HSE06 predicts that an N vacancy with added H near the interface of pseudomorphic Al0.25Ga0.75N on GaN(0001) (1.6 Å into the GaN from interface 1, the Ga face, (0001), of GaN against Al0.25Ga0.75N) (remark: one site in one model; its depth differs with its charge; this method missed its lab check) has a Fermi contact coupling of 69Ga at the atom carrying the most spin, charge state +1 of 809.0 MHz.